Calculated properties

Task: estimate the scalar-relativistic r²SCAN result for an isolated neutral Be–Ti atom pair (lowest-energy spin-unrestricted solution found).
Answer: net unpaired electron count at an internuclear distance of 0.07 Å 4, net unpaired electron count at an internuclear distance of 0.1 Å 2, net unpaired electron count at an internuclear distance of 0.125 Å 2, net unpaired electron count at an internuclear distance of 0.15 Å 2, net unpaired electron count at an internuclear distance of 0.2 Å 2 and net unpaired electron count at an internuclear distance of 0.25 Å 2